With optB88-vdW//rev-vdW-DF2, we obtain for the reaction cyclo[CH2CH2CH2CH2CH2CH]* → cyclo[CH2CH2CH2CH2CHCH]* + H* on Ru(10-11) (remark: not checked against measurements) a ΔE of reaction with adsorbates at infinite separation of -0.48 eV.